According to r2SCAN+rVV10, Ba4SeSI2 (space group P2/m) has a bulk elastic modulus of 34 GPa.

According to r2SCAN, ZnPtRuHf (space group No. 216) has a bulk elastic modulus of 207 GPa.